When an interstitial hydrogen atom at a ⟨100⟩-type edge dislocation in Ta (space group Im-3m) (b = ⟨100⟩, line direction ⟨011⟩, slip plane (011), defect spacing of 9.3 Å along the line) is calculated with DFT-PBEsol, the distance between H and its closest neighboring atom at the core is 1.98 Å, the Löwdin atomic charge of H at the dislocation core is -0.15 e, the distance of the lowest-energy site from the dislocation core centre is 2.4 Å and the ΔV/V (Voronoi) of its most favorable site in the clean core is 10.5 %.